HSE06 (partly with r²SCAN force constants) + T-matrix predicts that substitutional Hf on the Be site in wurtzite BeO (in the q = +2 charge state) (remark: not checked against measurements; the defect's scattering is probably a little low; a weak resonance can come from the cell's size; rough, as a distortion around the defect is nearly unstable) has a resonant phonon-scattering frequency of 2.9 THz.

LDA on r²SCAN+rVV10 geometries gives a free-standing Hf0.5Zr0.5O2 slab (parent phase: monoclinic P21/c, orientation: (010), cation layers: 6) (Hf and Zr ordered on alternate planes, bare slab biaxially strained by -3%) (remark: not checked against measurements) a surface energy (mean of both faces, relative to the equally strained crystal) of 1.64 J/m², an energy relative to the bulk monoclinic (P21/c) phase without strain of 446.6 meV per cation, an energy of the equally strained crystal that it was cut from relative to the bulk monoclinic (P21/c) phase without strain of 20.2 meV per cation and a magnitude of the difference between its faces' vacuum levels of 0.04 eV.

a collision-limit estimate on CCSD(T)//PBE0-D3(BJ) predicts that the gas-phase reaction InBr3(NH2Me) → InBr3 + MeNH2 (remark: not checked against measurements) has a log10 of an upper bound on the high-pressure rate constant in s⁻¹ (200 °C) of 3.5, a log10 of an upper bound on the high-pressure rate constant in s⁻¹ (300 °C) of 6.0 and a log10 of an upper bound on the high-pressure rate constant in s⁻¹ (400 °C) of 7.8.

LAK + Boltzmann transport with a constant relaxation time predicts that Ga6 Y1 [P4/nbm] (r2SCAN lattice parameters and atomic positions) (remark: the same calculation in r2SCAN missed its lab check on Hall coefficients for a constant mean free path; so anisotropic that a polycrystal's value can lie far from the mean) has an ordinary weak-field Hall coefficient at 295 K (negative if electron-like) (field along a) of -3.47 ×10⁻¹⁰ m³/C, an ordinary weak-field Hall coefficient at 295 K (negative if electron-like) (field along c) of 0.244 ×10⁻¹⁰ m³/C and an ordinary weak-field Hall coefficient at 295 K (negative if electron-like) (averaged over directions) of -2.23 ×10⁻¹⁰ m³/C.

RPBE//rev-vdW-DF2 gives Al(C2H5)I adsorbed at the Al-terminated γ-TiAl(110) surface (remark: the same calculation in rev-vdW-DF2 missed its lab check; some starts fell apart, so it may be short-lived) a formation energy (against Al(s), CH4(g), HI(g) and H2(g)) of -0.22 eV.

r2SCAN predicts that substitutional Sn on the B site in cubic BN (remark: this charge state isn't settled) has a distance from the Sn atom to its nearest neighbour, N (charge 0) of 1.90 Å and a displacement of the Sn atom from the lattice site (charge 0) of 0.13 Å.

r²SCAN+rVV10 gives the reaction Hf(NEtMe)4 → HfC12H32N4* (in which the surface's N-Si bond parts; Hf(NEtMe)4 = tetrakis(ethylmethylamido)hafnium) on NH2/NH-terminated amorphous Si3N4 (4.3 NH2/nm², 4.3 NH/nm²) (slab cell with a surface area of 2.33 nm²) (remark: one patch of a glass that a learned potential made; other bonds change too; the slab has a lower form) a Bader charge of the reacting Si atom at the transition state of 3.07 e.

PBE0-D3(BJ)//ωB97X-D3(BJ) predicts that gaseous GaClI (name: chloroiodogallium) (remark: not checked against measurements; probably a little low, as the bonds to iodine come out too short) has a vertical electron affinity of 2.35 eV and an anion vertical detachment energy of 3.42 eV.